Relaxed structures from a DFT study of these cases:
- Si2H6 adsorbed on amorphous HfO2 with 6.7 OH per nm²
- the reaction Si2H6 → SiH3* + SiH3* on amorphous HfO2 with 6.7 OH per nm²
- the reaction O-H* + Si2H6 → O-SiH2(SiH3)* + H2 on amorphous HfO2 with 6.7 OH per nm²
- the reaction Si2H6 → SiH2(SiH3)* + H* on amorphous HfO2 with 6.7 OH per nm²
- the reaction O-H* + Si2H6 → O-SiH3* + SiH4 on amorphous HfO2 with 6.7 OH per nm²

They can include metastable forms and reference structures, such as a clean host or a free molecule. Learned potentials proposed many of the starting structures, and made any amorphous part.

A slab (H20Hf28O63Si2), relaxed in r2SCAN+rVV10 with the first 49 atoms held:
113
Lattice="11.0452 0 0 -0.3012 10.8186 0 0 0 32.5" pbc="T T F"
H 3.936 6.808 6
O 4.146 7.474 6.655
H 0.503 1.544 7.021
H 2.618 3.776 7.006
O 1.034 0.885 7.479
O 1.971 3.436 7.627
H 6.892 8.544 7.691
O 1.544 9.102 7.87
O 9.528 8.735 8.066
Hf 3.057 7.979 8.209
H 4.377 10.627 8.22
O 2.018 6.307 8.3
O 4.565 9.685 8.312
O 6.901 8.256 8.61
Hf -0.088 9.996 8.558
O 10.165 4.413 8.75
Hf 2.333 1.742 8.914
O 4.261 1.958 8.916
Hf 1.026 4.792 8.981
H 6.879 6.044 8.958
O 9.872 0.572 9.287
O 6.962 5.309 9.578
O 7.57 2.533 9.751
Hf 8.725 8.243 9.782
O 1.72 0.124 9.932
Hf 5.617 9.168 10.042
O 1.548 3.061 10.13
Hf 8.717 4.309 10.109
O 3.958 7.954 10.117
Hf 5.618 2.347 10.356
O 9.403 6.454 10.39
O 10.53 9.066 10.431
O 5.564 0.263 10.567
Hf 8.797 1.012 10.78
O 7.66 9.826 10.836
O 0.983 5.385 10.872
O 5.046 4.194 10.951
O 6.887 7.56 10.973
O 9.74 2.813 11.216
Hf 6.206 5.764 11.69
O 1.466 8.172 11.661
Hf 0.732 10.249 11.7
Hf -0.152 6.857 11.828
Hf 0.517 3.438 11.92
O 7.726 4.499 11.956
O 4.279 2.08 12.061
O 6.846 1.814 12.203
Hf 3.387 7.977 12.179
O 5.192 9.052 12.168
O 9.957 0.16 12.26
O 0.98 1.476 12.334
O 4.175 6.113 12.329
O 2.795 10.173 12.547
Hf 5.159 0.301 12.635
O 10.295 5.039 12.592
Hf 7.384 8.703 12.748
Hf 4.025 4.005 12.764
O 9.404 8.09 12.791
O 2.091 3.867 13.162
O 6.735 6.889 13.47
O 6.687 10.46 13.503
Hf 7.479 3.122 13.613
O 5.771 4.24 13.611
O 0.445 9.901 13.727
O 0.387 6.87 13.919
Hf 10.788 1.064 13.981
O 8.857 1.718 14.244
O -0.071 3.154 14.212
O 3.016 8.106 14.242
O 4.417 0.164 14.523
Hf 10.223 5.148 14.578
O 8.28 4.692 14.807
Hf 10.156 8.589 14.75
O 7.952 8.77 14.84
Hf 2.245 10.084 14.754
H 5.797 4.863 14.926
O 3.201 5.195 15.016
O 1.575 1.22 15.06
O 6.561 1.861 15.102
Hf 7.914 0.136 15.162
Hf 1.86 3.322 15.164
O 3.898 2.856 15.316
Hf 7.417 6.692 15.376
Hf 1.93 6.798 15.374
O 9.644 10.527 15.406
O 9.457 6.833 15.619
O 0.745 5.045 15.817
O 5.881 5.306 15.845
O 0.988 8.615 15.859
Hf 4.925 1.312 16.091
O 6.191 10.643 16.677
O 3.107 10.667 16.704
Hf 4.187 4.665 16.803
H 10.732 2.25 16.912
O 6.623 7.653 16.945
H 6.095 9.703 16.93
H 8.465 1.516 17.149
O 2.958 6.452 17.169
O 2.347 3.589 17.253
H 6.038 7.146 17.528
H 2.504 10.705 17.452
O 5.049 2.795 17.615
H 1.673 4.165 17.631
Si 9.783 1.601 17.848
H 3.166 6.915 17.983
H 9.458 9.214 17.953
H 0.616 10.176 18.313
H 5.463 2.806 18.479
O 4.913 5.529 18.488
Si 10.211 10.322 18.589
H 9.556 2.536 18.985
H 5.655 5.2 18.998
H 10.018 10.24 20.061

A slab (H20Hf28O63Si2), relaxed in r2SCAN+rVV10 with the first 49 atoms held:
113
Lattice="11.0452 0 0 -0.3012 10.8186 0 0 0 32.5" pbc="T T F"
H 3.936 6.808 6
O 4.146 7.474 6.655
H 0.503 1.544 7.021
H 2.618 3.776 7.006
O 1.034 0.885 7.479
O 1.971 3.436 7.627
H 6.892 8.544 7.691
O 1.544 9.102 7.87
O 9.528 8.735 8.066
Hf 3.057 7.979 8.209
H 4.377 10.627 8.22
O 2.018 6.307 8.3
O 4.565 9.685 8.312
O 6.901 8.256 8.61
Hf -0.088 9.996 8.558
O 10.165 4.413 8.75
Hf 2.333 1.742 8.914
O 4.261 1.958 8.916
Hf 1.026 4.792 8.981
H 6.879 6.044 8.958
O 9.872 0.572 9.287
O 6.962 5.309 9.578
O 7.57 2.533 9.751
Hf 8.725 8.243 9.782
O 1.72 0.124 9.932
Hf 5.617 9.168 10.042
O 1.548 3.061 10.13
Hf 8.717 4.309 10.109
O 3.958 7.954 10.117
Hf 5.618 2.347 10.356
O 9.403 6.454 10.39
O 10.53 9.066 10.431
O 5.564 0.263 10.567
Hf 8.797 1.012 10.78
O 7.66 9.826 10.836
O 0.983 5.385 10.872
O 5.046 4.194 10.951
O 6.887 7.56 10.973
O 9.74 2.813 11.216
Hf 6.206 5.764 11.69
O 1.466 8.172 11.661
Hf 0.732 10.249 11.7
Hf -0.152 6.857 11.828
Hf 0.517 3.438 11.92
O 7.726 4.499 11.956
O 4.279 2.08 12.061
O 6.846 1.814 12.203
Hf 3.387 7.977 12.179
O 5.192 9.052 12.168
O 9.957 0.162 12.261
O 0.981 1.475 12.336
O 4.175 6.114 12.33
O 2.795 10.174 12.548
Hf 5.159 0.301 12.636
O 10.293 5.04 12.588
Hf 7.384 8.7 12.749
Hf 4.026 4.004 12.763
O 9.405 8.092 12.791
O 2.092 3.868 13.159
O 6.739 6.883 13.471
O 6.689 10.46 13.5
Hf 7.479 3.123 13.611
O 5.771 4.24 13.61
O 0.447 9.903 13.728
O 0.389 6.869 13.917
Hf 10.786 1.063 13.984
O -0.069 3.158 14.203
O 3.016 8.108 14.243
O 8.858 1.723 14.255
O 4.417 0.165 14.525
Hf 10.223 5.151 14.572
O 8.285 4.685 14.808
Hf 10.155 8.593 14.752
O 7.944 8.763 14.84
Hf 2.244 10.085 14.755
H 5.792 4.866 14.919
O 3.195 5.196 15.015
O 1.569 1.226 15.066
O 6.56 1.865 15.101
Hf 7.914 0.132 15.16
Hf 1.86 3.326 15.161
O 3.899 2.859 15.314
Hf 7.414 6.694 15.381
Hf 1.928 6.801 15.375
O 9.633 10.519 15.396
O 9.457 6.834 15.617
O 0.739 5.046 15.821
O 5.875 5.309 15.84
O 0.988 8.617 15.861
Hf 4.926 1.315 16.09
O 6.192 10.647 16.675
O 3.103 10.674 16.707
H 10.493 2.581 16.753
Hf 4.187 4.666 16.8
O 6.6 7.67 16.933
H 6.097 9.707 16.93
H 8.376 1.512 17.238
O 2.958 6.452 17.168
O 2.345 3.591 17.252
H 2.496 10.723 17.45
H 6.026 7.158 17.523
O 5.058 2.799 17.615
H 1.679 4.18 17.625
H 8.044 5.172 17.675
Si 9.495 2.307 17.812
H 3.167 6.914 17.984
H 5.384 2.805 18.516
O 4.905 5.519 18.493
Si 8.63 4.288 18.707
H 10.13 1.497 18.882
H 5.651 5.18 18.992
H 9.682 5.027 19.449
H 7.542 3.943 19.668

A slab (H20Hf28O63Si2), relaxed in r2SCAN+rVV10 with the first 49 atoms held:
113
Lattice="11.0452 0 0 -0.3012 10.8186 0 0 0 32.5" pbc="T T F"
H 3.936 6.808 6
O 4.146 7.474 6.655
H 0.503 1.544 7.021
H 2.618 3.776 7.006
O 1.034 0.885 7.479
O 1.971 3.436 7.627
H 6.892 8.544 7.691
O 1.544 9.102 7.87
O 9.528 8.735 8.066
Hf 3.057 7.979 8.209
H 4.377 10.627 8.22
O 2.018 6.307 8.3
O 4.565 9.685 8.312
O 6.901 8.256 8.61
Hf -0.088 9.996 8.558
O 10.165 4.413 8.75
Hf 2.333 1.742 8.914
O 4.261 1.958 8.916
Hf 1.026 4.792 8.981
H 6.879 6.044 8.958
O 9.872 0.572 9.287
O 6.962 5.309 9.578
O 7.57 2.533 9.751
Hf 8.725 8.243 9.782
O 1.72 0.124 9.932
Hf 5.617 9.168 10.042
O 1.548 3.061 10.13
Hf 8.717 4.309 10.109
O 3.958 7.954 10.117
Hf 5.618 2.347 10.356
O 9.403 6.454 10.39
O 10.53 9.066 10.431
O 5.564 0.263 10.567
Hf 8.797 1.012 10.78
O 7.66 9.826 10.836
O 0.983 5.385 10.872
O 5.046 4.194 10.951
O 6.887 7.56 10.973
O 9.74 2.813 11.216
Hf 6.206 5.764 11.69
O 1.466 8.172 11.661
Hf 0.732 10.249 11.7
Hf -0.152 6.857 11.828
Hf 0.517 3.438 11.92
O 7.726 4.499 11.956
O 4.279 2.08 12.061
O 6.846 1.814 12.203
Hf 3.387 7.977 12.179
O 5.192 9.052 12.168
O 9.962 0.162 12.257
O 0.982 1.479 12.339
O 4.175 6.113 12.33
O 2.796 10.172 12.544
Hf 5.16 0.301 12.634
O 10.298 5.038 12.595
Hf 7.382 8.702 12.749
Hf 4.027 4.003 12.767
O 9.404 8.09 12.791
O 2.088 3.874 13.161
O 6.734 6.888 13.469
O 6.687 10.46 13.504
Hf 7.481 3.123 13.613
O 5.774 4.242 13.609
O 0.45 9.902 13.726
O 0.39 6.87 13.919
Hf 10.788 1.062 13.985
O 8.857 1.716 14.248
O -0.074 3.153 14.231
O 3.016 8.11 14.243
O 4.411 0.174 14.517
Hf 10.224 5.151 14.58
O 8.281 4.695 14.804
Hf 10.157 8.59 14.75
O 7.945 8.765 14.841
Hf 2.246 10.083 14.753
H 5.801 4.863 14.924
O 3.202 5.204 15.014
O 1.57 1.228 15.07
O 6.564 1.865 15.107
Hf 7.916 0.133 15.165
Hf 1.863 3.328 15.16
O 3.902 2.865 15.298
Hf 7.418 6.695 15.376
Hf 1.928 6.802 15.377
O 9.641 10.516 15.387
O 9.458 6.835 15.622
O 0.745 5.048 15.821
O 5.884 5.305 15.843
O 0.988 8.618 15.863
Hf 4.921 1.318 16.084
O 6.162 10.639 16.662
O 3.113 10.66 16.701
Hf 4.189 4.671 16.798
O 6.619 7.652 16.946
H 6.063 9.7 16.917
H 8.654 1.482 17.092
O 2.352 3.593 17.245
O 2.962 6.455 17.17
H 6.035 7.144 17.529
H 2.514 10.698 17.452
O 5.039 2.795 17.613
H 1.68 4.169 17.63
H 1.052 0.975 17.826
H 3.167 6.916 17.987
H 8.575 10.097 18.101
Si 9.002 0.734 18.344
H 5.398 2.79 18.501
O 4.914 5.526 18.489
Si 0.134 1.335 18.934
H 5.664 5.19 18.982
H 0.196 2.799 19.176
H 8.006 1.155 19.364
H 0.548 0.631 20.175

A slab (H20Hf28O63Si2), relaxed in r2SCAN+rVV10 with the first 49 atoms held:
113
Lattice="11.0452 0 0 -0.3012 10.8186 0 0 0 32.5" pbc="T T F"
H 3.936 6.808 6
O 4.146 7.474 6.655
H 0.503 1.544 7.021
H 2.618 3.776 7.006
O 1.034 0.885 7.479
O 1.971 3.436 7.627
H 6.892 8.544 7.691
O 1.544 9.102 7.87
O 9.528 8.735 8.066
Hf 3.057 7.979 8.209
H 4.377 10.627 8.22
O 2.018 6.307 8.3
O 4.565 9.685 8.312
O 6.901 8.256 8.61
Hf -0.088 9.996 8.558
O 10.165 4.413 8.75
Hf 2.333 1.742 8.914
O 4.261 1.958 8.916
Hf 1.026 4.792 8.981
H 6.879 6.044 8.958
O 9.872 0.572 9.287
O 6.962 5.309 9.578
O 7.57 2.533 9.751
Hf 8.725 8.243 9.782
O 1.72 0.124 9.932
Hf 5.617 9.168 10.042
O 1.548 3.061 10.13
Hf 8.717 4.309 10.109
O 3.958 7.954 10.117
Hf 5.618 2.347 10.356
O 9.403 6.454 10.39
O 10.53 9.066 10.431
O 5.564 0.263 10.567
Hf 8.797 1.012 10.78
O 7.66 9.826 10.836
O 0.983 5.385 10.872
O 5.046 4.194 10.951
O 6.887 7.56 10.973
O 9.74 2.813 11.216
Hf 6.206 5.764 11.69
O 1.466 8.172 11.661
Hf 0.732 10.249 11.7
Hf -0.152 6.857 11.828
Hf 0.517 3.438 11.92
O 7.726 4.499 11.956
O 4.279 2.08 12.061
O 6.846 1.814 12.203
Hf 3.387 7.977 12.179
O 5.192 9.052 12.168
O 9.956 0.162 12.261
O 0.98 1.475 12.335
O 4.175 6.113 12.329
O 2.795 10.174 12.548
Hf 5.159 0.301 12.636
O 10.293 5.04 12.588
Hf 7.383 8.7 12.749
Hf 4.026 4.004 12.762
O 9.405 8.092 12.792
O 2.092 3.869 13.161
O 6.739 6.883 13.471
O 6.689 10.46 13.5
Hf 7.479 3.122 13.611
O 5.77 4.24 13.611
O 0.447 9.903 13.728
O 0.39 6.868 13.917
Hf 10.785 1.063 13.984
O -0.07 3.157 14.205
O 3.015 8.109 14.243
O 8.857 1.722 14.255
O 4.417 0.164 14.525
Hf 10.223 5.151 14.573
O 8.284 4.685 14.809
Hf 10.155 8.594 14.752
O 7.943 8.764 14.84
Hf 2.243 10.085 14.756
H 5.792 4.866 14.92
O 3.195 5.197 15.017
O 1.568 1.226 15.067
O 6.559 1.864 15.1
Hf 7.914 0.131 15.16
Hf 1.859 3.325 15.162
O 3.896 2.858 15.317
Hf 7.415 6.693 15.382
Hf 1.927 6.801 15.375
O 9.633 10.519 15.397
O 9.457 6.834 15.616
O 0.738 5.046 15.821
O 5.875 5.308 15.84
O 0.988 8.617 15.861
Hf 4.925 1.315 16.09
O 6.193 10.646 16.677
O 3.103 10.674 16.707
H 10.503 2.571 16.771
Hf 4.186 4.667 16.802
O 6.61 7.663 16.94
H 6.099 9.707 16.934
H 8.375 1.506 17.218
O 2.956 6.453 17.169
O 2.344 3.593 17.253
H 6.036 7.152 17.531
H 2.497 10.72 17.451
O 5.061 2.801 17.614
H 1.679 4.183 17.625
H 8.121 5.191 17.68
Si 9.491 2.286 17.814
H 3.167 6.915 17.984
H 5.444 2.814 18.493
O 4.908 5.526 18.49
Si 8.613 4.258 18.719
H 10.106 1.461 18.883
H 5.64 5.177 19.002
H 7.459 3.906 19.598
H 9.628 4.946 19.555

A slab (H20Hf28O63Si2), relaxed in r2SCAN+rVV10 with the first 49 atoms held:
113
Lattice="11.0452 0 0 -0.3012 10.8186 0 0 0 32.5" pbc="T T F"
H 3.936 6.808 6
O 4.146 7.474 6.655
H 0.503 1.544 7.021
H 2.618 3.776 7.006
O 1.034 0.885 7.479
O 1.971 3.436 7.627
H 6.892 8.544 7.691
O 1.544 9.102 7.87
O 9.528 8.735 8.066
Hf 3.057 7.979 8.209
H 4.377 10.627 8.22
O 2.018 6.307 8.3
O 4.565 9.685 8.312
O 6.901 8.256 8.61
Hf -0.088 9.996 8.558
O 10.165 4.413 8.75
Hf 2.333 1.742 8.914
O 4.261 1.958 8.916
Hf 1.026 4.792 8.981
H 6.879 6.044 8.958
O 9.872 0.572 9.287
O 6.962 5.309 9.578
O 7.57 2.533 9.751
Hf 8.725 8.243 9.782
O 1.72 0.124 9.932
Hf 5.617 9.168 10.042
O 1.548 3.061 10.13
Hf 8.717 4.309 10.109
O 3.958 7.954 10.117
Hf 5.618 2.347 10.356
O 9.403 6.454 10.39
O 10.53 9.066 10.431
O 5.564 0.263 10.567
Hf 8.797 1.012 10.78
O 7.66 9.826 10.836
O 0.983 5.385 10.872
O 5.046 4.194 10.951
O 6.887 7.56 10.973
O 9.74 2.813 11.216
Hf 6.206 5.764 11.69
O 1.466 8.172 11.661
Hf 0.732 10.249 11.7
Hf -0.152 6.857 11.828
Hf 0.517 3.438 11.92
O 7.726 4.499 11.956
O 4.279 2.08 12.061
O 6.846 1.814 12.203
Hf 3.387 7.977 12.179
O 5.192 9.052 12.168
O 9.957 0.161 12.261
O 0.982 1.474 12.335
O 4.175 6.113 12.329
O 2.795 10.172 12.547
Hf 5.157 0.301 12.635
O 10.293 5.041 12.589
Hf 7.382 8.702 12.748
Hf 4.026 4.005 12.765
O 9.405 8.092 12.791
O 2.092 3.867 13.16
O 6.735 6.886 13.469
O 6.687 10.46 13.502
Hf 7.478 3.122 13.614
O 5.771 4.237 13.613
O 0.446 9.902 13.728
O 0.389 6.87 13.917
Hf 10.785 1.063 13.982
O -0.07 3.155 14.196
O 3.019 8.106 14.242
O 8.857 1.719 14.252
O 4.416 0.167 14.523
Hf 10.222 5.149 14.574
Hf 10.155 8.59 14.748
O 8.281 4.691 14.808
O 7.946 8.765 14.839
Hf 2.246 10.081 14.756
H 5.797 4.861 14.93
O 3.202 5.194 15.014
O 1.567 1.219 15.071
O 6.563 1.862 15.108
Hf 7.912 0.133 15.161
Hf 1.859 3.32 15.162
O 3.895 2.854 15.318
Hf 7.416 6.691 15.377
Hf 1.931 6.796 15.371
O 9.636 10.521 15.402
O 9.457 6.835 15.616
O 0.744 5.043 15.811
O 5.88 5.304 15.849
O 0.992 8.614 15.857
Hf 4.925 1.311 16.093
H 10.533 2.486 16.671
O 6.194 10.646 16.681
O 3.114 10.659 16.703
Hf 4.184 4.662 16.803
O 6.625 7.649 16.949
H 6.098 9.709 16.941
O 2.955 6.447 17.168
O 2.337 3.591 17.252
H 8.523 1.362 17.362
H 6.039 7.142 17.531
H 2.52 10.703 17.459
O 5.037 2.791 17.62
H 1.668 4.179 17.621
Si 9.859 1.844 17.824
H 3.163 6.91 17.983
H 10.695 9.663 18.018
H 5.419 2.798 18.498
O 4.908 5.521 18.491
Si 0.071 0.115 18.762
H 1.499 0.538 18.801
H 9.593 2.9 18.838
H 5.656 5.192 18.991
H 10.381 10.733 20.17

A slab (H20Hf28O63Si2), relaxed in r2SCAN+rVV10 with the first 49 atoms held:
113
Lattice="11.0452 0 0 -0.3012 10.8186 0 0 0 32.5" pbc="T T F"
H 3.936 6.808 6
O 4.146 7.474 6.655
H 0.503 1.544 7.021
H 2.618 3.776 7.006
O 1.034 0.885 7.479
O 1.971 3.436 7.627
H 6.892 8.544 7.691
O 1.544 9.102 7.87
O 9.528 8.735 8.066
Hf 3.057 7.979 8.209
H 4.377 10.627 8.22
O 2.018 6.307 8.3
O 4.565 9.685 8.312
O 6.901 8.256 8.61
Hf -0.088 9.996 8.558
O 10.165 4.413 8.75
Hf 2.333 1.742 8.914
O 4.261 1.958 8.916
Hf 1.026 4.792 8.981
H 6.879 6.044 8.958
O 9.872 0.572 9.287
O 6.962 5.309 9.578
O 7.57 2.533 9.751
Hf 8.725 8.243 9.782
O 1.72 0.124 9.932
Hf 5.617 9.168 10.042
O 1.548 3.061 10.13
Hf 8.717 4.309 10.109
O 3.958 7.954 10.117
Hf 5.618 2.347 10.356
O 9.403 6.454 10.39
O 10.53 9.066 10.431
O 5.564 0.263 10.567
Hf 8.797 1.012 10.78
O 7.66 9.826 10.836
O 0.983 5.385 10.872
O 5.046 4.194 10.951
O 6.887 7.56 10.973
O 9.74 2.813 11.216
Hf 6.206 5.764 11.69
O 1.466 8.172 11.661
Hf 0.732 10.249 11.7
Hf -0.152 6.857 11.828
Hf 0.517 3.438 11.92
O 7.726 4.499 11.956
O 4.279 2.08 12.061
O 6.846 1.814 12.203
Hf 3.387 7.977 12.179
O 5.192 9.052 12.168
O 9.958 0.16 12.26
O 0.981 1.476 12.333
O 4.175 6.113 12.329
O 2.794 10.173 12.548
Hf 5.16 0.302 12.636
O 10.295 5.04 12.592
Hf 7.384 8.703 12.748
Hf 4.026 4.004 12.765
O 9.404 8.09 12.79
O 2.09 3.87 13.162
O 6.735 6.889 13.47
O 6.687 10.46 13.503
Hf 7.479 3.123 13.613
O 5.771 4.241 13.611
O 0.445 9.901 13.727
O 0.387 6.87 13.919
Hf 10.788 1.064 13.981
O 8.857 1.718 14.245
O -0.071 3.154 14.211
O 3.016 8.106 14.242
O 4.417 0.165 14.523
Hf 10.223 5.149 14.578
O 8.28 4.693 14.807
Hf 10.155 8.589 14.75
O 7.953 8.77 14.84
Hf 2.245 10.084 14.753
H 5.797 4.862 14.927
O 3.201 5.197 15.017
O 1.575 1.221 15.059
O 6.561 1.863 15.102
Hf 7.914 0.136 15.162
Hf 1.861 3.322 15.163
O 3.898 2.857 15.31
Hf 7.416 6.691 15.376
Hf 1.929 6.799 15.375
O 9.643 10.527 15.406
O 9.456 6.833 15.619
O 0.744 5.044 15.816
O 5.881 5.305 15.846
O 0.987 8.616 15.86
Hf 4.924 1.314 16.09
O 6.19 10.644 16.675
O 3.108 10.669 16.704
Hf 4.185 4.667 16.803
H 10.728 2.254 16.895
O 6.62 7.655 16.943
H 6.093 9.705 16.928
H 8.466 1.509 17.159
O 2.954 6.452 17.171
O 2.346 3.587 17.251
H 6.032 7.15 17.524
H 2.504 10.709 17.451
O 5.045 2.796 17.614
H 1.672 4.165 17.628
Si 9.79 1.609 17.845
H 3.162 6.915 17.986
H 9.493 9.223 17.963
H 0.641 10.205 18.328
H 5.435 2.804 18.489
O 4.913 5.53 18.487
Si 10.234 10.339 18.597
H 9.568 2.551 18.976
H 5.667 5.208 18.984
H 10.037 10.262 20.069

A slab (H20Hf28O63Si2), relaxed in r2SCAN+rVV10 with the first 49 atoms held:
113
Lattice="11.0452 0 0 -0.3012 10.8186 0 0 0 32.5" pbc="T T F"
H 3.936 6.808 6
O 4.146 7.474 6.655
H 0.503 1.544 7.021
H 2.618 3.776 7.006
O 1.034 0.885 7.479
O 1.971 3.436 7.627
H 6.892 8.544 7.691
O 1.544 9.102 7.87
O 9.528 8.735 8.066
Hf 3.057 7.979 8.209
H 4.377 10.627 8.22
O 2.018 6.307 8.3
O 4.565 9.685 8.312
O 6.901 8.256 8.61
Hf -0.088 9.996 8.558
O 10.165 4.413 8.75
Hf 2.333 1.742 8.914
O 4.261 1.958 8.916
Hf 1.026 4.792 8.981
H 6.879 6.044 8.958
O 9.872 0.572 9.287
O 6.962 5.309 9.578
O 7.57 2.533 9.751
Hf 8.725 8.243 9.782
O 1.72 0.124 9.932
Hf 5.617 9.168 10.042
O 1.548 3.061 10.13
Hf 8.717 4.309 10.109
O 3.958 7.954 10.117
Hf 5.618 2.347 10.356
O 9.403 6.454 10.39
O 10.53 9.066 10.431
O 5.564 0.263 10.567
Hf 8.797 1.012 10.78
O 7.66 9.826 10.836
O 0.983 5.385 10.872
O 5.046 4.194 10.951
O 6.887 7.56 10.973
O 9.74 2.813 11.216
Hf 6.206 5.764 11.69
O 1.466 8.172 11.661
Hf 0.732 10.249 11.7
Hf -0.152 6.857 11.828
Hf 0.517 3.438 11.92
O 7.726 4.499 11.956
O 4.279 2.08 12.061
O 6.846 1.814 12.203
Hf 3.387 7.977 12.179
O 5.192 9.052 12.168
O 9.989 0.169 12.23
O 4.181 6.126 12.342
O 1.004 1.492 12.351
Hf 5.214 0.302 12.648
O 10.289 5.049 12.596
O 2.78 10.17 12.552
Hf 4.031 3.963 12.802
O 9.398 8.112 12.837
Hf 7.372 8.722 12.786
O 2.068 3.991 13.153
O 6.79 6.873 13.455
Hf 7.483 3.138 13.576
O 5.802 4.33 13.591
O 6.699 10.454 13.581
O 0.442 9.901 13.728
O 0.413 6.858 13.917
Hf 10.766 1.057 13.97
O 8.841 1.727 14.203
O -0.072 3.152 14.179
O 3.012 8.124 14.259
O 4.413 0.136 14.503
Hf 10.277 5.132 14.583
Hf 2.243 10.092 14.735
O 8.304 4.724 14.778
H 5.751 5.003 14.814
Hf 10.154 8.598 14.767
O 3.865 2.879 14.906
O 6.497 1.92 15.002
O 7.896 8.677 14.979
O 1.537 1.236 15.073
Hf 1.85 3.31 15.101
O 3.241 5.29 15.062
Hf 7.925 0.256 15.313
Hf 7.526 6.614 15.318
O 9.604 10.502 15.337
Hf 1.911 6.831 15.382
O 9.538 6.807 15.633
O 0.8 5.016 15.818
O 5.849 5.456 15.76
Hf 4.824 1.465 15.948
O 0.983 8.634 15.871
O 3.363 0 16.695
O 5.969 10.735 16.664
Hf 4.206 4.835 16.779
H 10.009 2.795 17.076
O 2.569 3.467 17.147
O 2.939 6.511 17.233
H 2.695 0.173 17.366
O 5.197 3.014 17.397
O 7.1 6.983 17.408
Si 8.796 1.97 17.475
H 6.154 3.089 17.578
H 1.858 3.799 17.708
H 7.855 3.12 17.841
H 6.291 6.501 17.884
H 7.409 7.723 17.94
H 4.858 8.729 17.873
H 3.083 7.043 18.018
Si 5.709 9.927 18.06
O 5.181 5.724 18.409
H 7.027 9.466 18.601
H 9.19 1.54 18.866
H 5.59 5.098 19.015
H 5.4 0.006 19.073

A slab (H16Hf28O63Si), relaxed in r2SCAN+rVV10 with the first 49 atoms held:
108
Lattice="11.0452 0 0 -0.3012 10.8186 0 0 0 32.5" pbc="T T F"
H 3.936 6.808 6
O 4.147 7.473 6.655
H 0.503 1.544 7.021
H 2.618 3.776 7.005
O 1.034 0.885 7.479
O 1.971 3.436 7.627
H 6.892 8.544 7.691
O 1.544 9.102 7.869
O 9.528 8.735 8.066
Hf 3.057 7.979 8.209
H 4.377 10.627 8.22
O 2.018 6.307 8.3
O 4.565 9.685 8.312
O 6.901 8.257 8.61
Hf -0.088 9.996 8.559
O 10.165 4.413 8.75
Hf 2.333 1.742 8.914
O 4.261 1.958 8.916
Hf 1.026 4.792 8.981
H 6.879 6.044 8.958
O 9.872 0.572 9.287
O 6.962 5.309 9.578
O 7.571 2.533 9.751
Hf 8.725 8.243 9.782
O 1.72 0.124 9.932
Hf 5.617 9.168 10.042
O 1.548 3.061 10.13
Hf 8.717 4.309 10.109
O 3.958 7.954 10.117
Hf 5.618 2.347 10.356
O 9.403 6.454 10.389
O 10.53 9.066 10.431
O 5.564 0.263 10.567
Hf 8.797 1.012 10.78
O 7.66 9.826 10.836
O 0.983 5.385 10.872
O 5.046 4.194 10.951
O 6.887 7.56 10.973
O 9.74 2.813 11.216
Hf 6.206 5.764 11.69
O 1.466 8.172 11.661
Hf 0.733 10.249 11.7
Hf -0.152 6.857 11.828
Hf 0.517 3.438 11.92
O 7.726 4.499 11.956
O 4.279 2.079 12.061
O 6.846 1.814 12.203
Hf 3.387 7.977 12.179
O 5.192 9.052 12.168
O 9.967 0.175 12.255
O 0.995 1.486 12.344
O 4.176 6.12 12.337
Hf 5.159 0.298 12.635
O 10.285 5.041 12.587
O 2.791 10.188 12.553
Hf 4.034 3.979 12.799
O 9.408 8.104 12.815
Hf 7.385 8.683 12.755
O 2.077 3.953 13.149
O 6.763 6.874 13.462
O 6.71 10.458 13.485
Hf 7.479 3.14 13.589
O 5.797 4.295 13.596
O 0.447 9.909 13.729
O 0.404 6.863 13.909
Hf 10.785 1.067 13.983
O -0.066 3.156 14.201
O 3.011 8.119 14.247
O 8.856 1.741 14.274
O 4.467 0.081 14.537
Hf 10.249 5.149 14.571
O 8.292 4.714 14.821
Hf 10.16 8.612 14.769
Hf 2.249 10.088 14.758
H 5.717 5 14.874
O 7.901 8.738 14.888
O 6.538 1.881 15.028
O 3.882 2.841 15.026
Hf 7.893 0.152 15.143
O 1.556 1.231 15.075
Hf 1.87 3.332 15.125
O 3.214 5.249 15.051
Hf 7.482 6.641 15.377
Hf 1.918 6.808 15.369
O 9.605 10.528 15.368
O 9.513 6.831 15.608
O 0.757 5.029 15.816
O 5.821 5.44 15.794
O 0.987 8.64 15.858
Hf 4.877 1.412 16.002
O 6.528 0.045 16.745
O 3.102 10.761 16.702
Hf 4.19 4.798 16.856
O 2.429 3.557 17.198
O 2.873 6.498 17.22
H 6.042 10.048 17.225
O 7.14 7.296 17.268
H 2.777 0.077 17.419
O 5.044 2.896 17.49
H 1.721 4.07 17.606
H 9.032 9.005 17.672
H 3.008 7.002 18.025
H 5.638 3.029 18.234
Si 8.06 8.091 18.343
H 5.748 6.203 18.352
O 5.069 5.523 18.459
H 8.823 7.166 19.219
H 7.191 8.943 19.206
